Q: What does DFT (r2SCAN) give for B1 F6 H1 Rb2 in No. 8?
A: The average volume per atom is 15.3 Å³ per atom.

Q: What does DFT (r2SCAN) give for Pu2AsS in R-3m?
A: The unsigned on-site spin magnetic moment (Pu, w/ SOC) is 4.64 μB and the unsigned on-site spin magnetic moment (As, w/ SOC) is 0.14 μB.

Task: estimate the DFT (r2SCAN) result for Co1 Mo3 N1 Pt1 in No. 198.
Answer: Mo 4d orbital occupancy per atom 5.0, centre of gravity of the occupied Mo 4d states with respect to the Fermi energy -3.10 eV, Co 3d orbital occupancy per atom 7.7, centre of gravity of the occupied Co 3d states with respect to the Fermi energy -2.49 eV, Pt 5d orbital occupancy per atom 8.8 and centre of gravity of the occupied Pt 5d states with respect to the Fermi energy -4.30 eV

Q: What does DFT (r2SCAN) give for Ag1 As1 O4 Sr1 in No. 74?
A: The effective electron mass in the c direction is 0.40 m0, the electron effective mass along a is 0.70 m0 and the effective mass of electrons along the crystallographic b axis is 0.75 m0.